We ran PBEsol ΔSCF on HSE06 geometries on an O atom (bonded to 3 Al at 1.76 to 1.84 Å; 2.2 Å from the defect's centre; 3.6 Å into the amorphous Al2O3 from the interface) at an O vacancy (charge 0; 5.1 Å into the amorphous Al2O3 from the interface) in a stack of amorphous Al2O3 on an amorphous InGaZn4O7 substrate (remark: atoms' shifts narrowly missed their lab check; one small model of the interface) and found that its ΔBE(O 1s) vs. the interior mean of defect-free amorphous Al2O3 is 0.23 eV, its initial-state (IS) core-level shift ΔEIS of O 1s, with the mean binding energy inside the defect-free amorphous Al2O3 taken as zero is 0.55 eV and its ΔBE(O 1s), final-state component, w.r.t. avg. BE inside defect-free a-Al2O3 is -0.32 eV.
We ran r²SCAN on HSE06 geometries on a defect pair of a Ga antisite on the As site and a S dopant on an As site in gallium arsenide (charge +1, spin 1, about Cs symmetry, nucleus: As with 4 Ga at 2.45 to 2.47 Å, 4.01 Å from the atom with the most spin, mean of 2 alike) (remark: the ground state is unsure; the isotropic part lacks core polarization; in a test radical the isotropic part was over 25% off the all-electron value) and found that its ⁷⁵As isotropic hyperfine coupling constant a_iso is 19.9 MHz and its axial hyperfine interaction parameter b for ⁷⁵As (where A∥ = a + 2b) is 11.8 MHz.
When the reaction Ga(THF)* + 3 F* → Ga vacancy + GaF3(THF)(g) at a top Ga atom (originally bonded to 5 F) on GaF3(01-12) at its fivefold site (2.01 nm² cell) is calculated with rev-vdW-DF2//r²SCAN+rVV10 (remark: not checked against measurements), the etch product desorption energy is 4.07 eV.
When a Zn atom (bonded to 4 O; 3.41 Å from the defect) at an O vacancy holding two H (charge +2; as one H on metal and a hydroxyl; the missing O was bonded to 2 Ga and 1 Zn; nearest metals Ga at 1.7 Å, Ga at 1.9 Å, Zn at 2.3 Å, Zn at 2.7 Å and Ga at 3.4 Å) in amorphous Ga-Zn-O with Ga:Zn = 1:1 is calculated with r2SCAN meta-GGA (remark: not checked against measurements; a learned potential made the glass; without the cell's charged background, about 0.2 eV higher per unit of positive charge; with the core hole its sign may differ), the Zn 1s BE shift (initial state only) vs. mean Zn BE of the defect-free film is 0.15 eV and the initial-state Zn 1s core-level binding energy shift relative to the same atom in the defect-free structure is -0.09 eV.
We ran GGA-PBEsol on the band of the C-H stretch of CH3 bonded to N (the higher in wavenumber of 2 such; 2 modes per cell) at the reacting site before the step SiMe3* → SiMe2* + Me* (earlier: SiMe3(NMe2) dissociates at its bond to NMe2) on bare (0001)-oriented Ru (cell covering 1.0 square nanometres) (remark: not checked against measurements) and found that its infrared band strength per cell for out-of-plane polarisation is 36 km/mol.
We ran HSE06 on r²SCAN geometries on an O atom (bonded to 3 Ga; 2.55 Å from the defect) (the higher in coupling of 2 such) at an O vacancy holding one H (charge +1; as H on metal; the missing O was bonded to 3 Ga; nearest metals Ga at 1.9 Å, Ga at 2.1 Å, Ga at 2.1 Å, Ga at 3.0 Å and Ga at 3.2 Å) in Ga2O3 (amorphous) (remark: such values missed their lab check; a learned potential made the glass; the sign means little, as η is near 1) and found that its NQCC C_Q for ¹⁷O is 5.39 MHz.
When an Ir dopant on a Zr site in m-zirconia (charge 0, spin 1/2, about C1 symmetry, nucleus: O with 1 Ir at 2.12 Å and 3 Zr at 2.18 to 2.41 Å, 2.12 Å from the atom with the most spin) is calculated with PBEsol on HSE06 geometries, the isotropic hyperfine parameter a for ¹⁷O is -4.17 MHz, the ¹⁷O dipolar hyperfine coupling T (A∥ = a_iso + 2T) is -4.54 MHz, the nuclear quadrupole coupling constant of ¹⁷O is -4.09 MHz and the spin density integrated over the atom's Voronoi cell is 0.028 electrons.
We ran HSE06 hybrid DFT on a C₃-back-bonded Si dangling bond near the polar-face interfaces of nitrided SiO2 with 4H-SiC (0.7 Å into the 4H-SiC from interface 1, the Si face, (0001), of 4H-SiC against nitrided SiO2, total charge 0, reaction: Si-H + NH3 → Si-NH2 + H2) (remark: one path at one site in one model; an end point may not be fully relaxed; not checked against measurements) and found that its barrier height for the reverse reaction is 0.21 eV.
When near-interface C_O with added F in a-SiO2/a-InGaZnO4 (model 2) (a-InGaZnO4 side of interface 1, d = 3.7 Å) is calculated with TASK (remark: one site in one model; one charge is only metastable; includes a wider rearrangement of the stack; an unsure charge correction; the same calculation in HSE06 missed its lab check), the thermodynamic transition level ε(+5/+4) relative to the valence band maximum of amorphous InGaZnO4 is 3.69 eV.
We ran rev-vdW-DF2 on subsurface interstitial N under the Si-terminated C49-TiSi2(021) surface (axes a < c < b, the most weakly bound atom of an adsorbed layer of 9.8 N atoms/nm² (8 per cell), with the others left on the surface, most stable site up to 2.37 Å deep) (remark: the real surface would probably be partly covered by its own adatoms; the layer reconstructs the surface, and other reconstructions may be lower; a whole plane shifted sideways, so it may depend on the slab's size) and found that its ν_min(N) (lowest of 3 modes, fixed host) is 338 cm⁻¹, its median of the three nitrogen vibration frequencies in the rigid-lattice approximation is 480 cm⁻¹ and its highest of three vibrational eigenfrequencies with only the N atom free to move is 671 cm⁻¹.
When the (CH3)3CN ligand dissociation Mo((CH3)3CN)2Cl2* → Mo((CH3)3CN)Cl2* + (CH3)3CN* on molybdenum(110) at an B precoverage of 24.0 nm⁻² (1.75 nm² of surface per periodic cell) is calculated with RPBE//rev-vdW-DF2 (remark: an adsorbed state may be short-lived; the barrier may be far too high, as the path may not begin at the reactant's lowest pose; the search may have missed a lower arrangement of the layer), the forward activation barrier from the adsorbed reactant is 1.04 eV.
We ran r2SCAN meta-GGA on a defect pair of a Ca dopant on a Hf site and a Ti dopant on a Hf site in monoclinic hafnium oxide (charge -2, atom: Ti with 7 O at 1.78 to 2.56 Å, part of the defect) and found that its ground-state partial charge on titanium from Bader analysis is 2.29 e.
We ran GGA-PBEsol on the band of the O-H stretch of hydrogen-bonded OH bonded to Ga and In (the lower in wavenumber of 2 such; one mode per cell) at the reacting site before the step O-H* + O-WF5* → (O)2WF4* + HF (earlier: WF6 binds at O-H and loses F as HF) on amorphous InGaZnO4 with 6.9 OH per nm² (1.2 nm² cell) (remark: not checked against measurements; one small patch, and a learned potential made the glass) and found that its infrared band strength per cell for out-of-plane polarisation is 14 km/mol.
When an O atom (bonded to 1 In and 2 Zn; to 1 In and 3 Zn without the defect; 1.85 Å from the defect) at an O vacancy (charge +2; the missing O was bonded to 2 Ga and 1 Zn; nearest metals Ga at 1.8 Å, Zn at 1.9 Å, Ga at 2.7 Å, In at 3.1 Å and Zn at 3.1 Å) in amorphous phase of In-Ga-Zn-O with 1:3:6 cation stoichiometry is calculated with LAK on r²SCAN geometries (remark: such values missed their lab check; a learned potential made the glass), the NQCC C_Q for ¹⁷O is 4.00 MHz.
We ran r2SCAN meta-GGA on S trapped at a vacancy of Si in ZrSi2 (Cmcm) (the lowest of the inequivalent Si sites, S next to 8 Si and 4 Zr, including the vacancy's formation, S taken from S2 gas, removed Si referred to the pure element) (remark: not checked against measurements) and found that its heat of solution without zero-point correction is -0.26 eV and its zero-point-corrected energy of solution ΔE_sol is -0.24 eV.
When an O atom (bonded to 1 Nb at 1.98 Å and 3 Ru at 2.14 to 2.20 Å; bonded to the added Nb; 1.5 Å outside the electrode's outer plane) at Nb on Si's site (2.5 Å into the amorphous SiO2 from the electrode's outer plane) in a stack of Ru(0001)/a-SiO2/Ru(0001) (+1.1 O/nm²) is calculated with LAK ΔSCF on r²SCAN geometries (remark: atoms' shifts narrowly missed their lab check; one small model of the interface; the shift's zero is unsure by a few tenths of an eV), the O 1s CLS vs. the mean BE 3–5.5 Å from the metal in defect-free a-SiO2 is -2.09 eV.
When the reaction Rh(C2H4)2(Cp)* → Rh(C2H4)(Cp)* + C2H4* on Rh(111) is calculated with harmonic transition-state theory on rev-vdW-DF2 (remark: this method missed its lab check on barriers; an adsorbate's ring lies on the surface, and has nearly left its metal; a lower path, on which other bonds change too, may exist), the log10 kb (s⁻¹ per site, unit coverages) at 300 °C is -14.6.
When an α-In2Se3-type monolayer of Al2Se3 (in a form with sixfold metals and the middle anion off-centre, on its own relaxed lattice) is calculated with DFT-LDA (remark: not checked against measurements), the total energy referenced to the polar state is -12.03 meV per 5-atom cell.
We ran HISS on a Tc dopant on a Ti site in rutile titanium dioxide (P42/mnm) (μ_tot(q = +2) = 1 μB, μ_tot(q = +1) = 2 μB) (remark: depends on the cell's size; such values missed their lab check) and found that its full width at half maximum of the emission band at 0 K for electron capture at charge +2 is 0.53 eV.
When an O atom (bonded to 1 In and 2 Ga at 1.85 to 2.08 Å) in amorphous In-Ga oxide (In:Ga = 1:1) (defect-free, quenched sample 6) is calculated with r2SCAN meta-GGA (remark: such values missed their lab check; a learned potential made the glass), the NQCC C_Q for ¹⁷O is 4.97 MHz and the EFG asymmetry parameter η is 0.20.
When Na-In co-doped h-BN-like ZnO (16.7% Na, 16.7% In of cation sites), constrained to be planar (zero stress, one Zn32Na8In8O48 special quasirandom structure (SQS)) is calculated with r²SCAN+rVV10, the effective coordination number of zinc is 4.2, the mean bond length around Zn is 2.030 Å, the effective coordination number of sodium is 4.9, the mean bond length around Na is 2.242 Å, the effective coordination number of indium is 4.8 and the mean bond length around In is 2.113 Å.
We ran PBEsol on r²SCAN geometries on a single Ti interstitial in amorphous SiOₓ, x = 1.5 (charge state 0, averaged over the lowest-energy site in each cell) (remark: not checked against measurements; the glass is a bond-switching model; the glass settled further in some cells) and found that its insertion energy relative to bulk Ti is 2.16 eV and its solution energy relative to an isolated Ti atom is -3.67 eV.
We ran r2SCAN meta-GGA on a La dopant on a Ti site in Ti2AlC (P63/mmc) (remark: not checked against measurements) and found that its solution energy of La relative to bulk La and bulk Ti is 2.92 eV.
When the gas-phase ligand exchange NbCp(CO)4 + AlCl3 → NbCl(CO)4 + AlCpCl2 is calculated with r²SCAN-D4 on a saddle from the learned potential OrbMol-v2 (remark: not checked against measurements; DFT didn't confirm this saddle), the electronic energy of the transition state for step 2 of 2 on the singlet pathway relative to the separated reactants is 38.4 kJ/mol.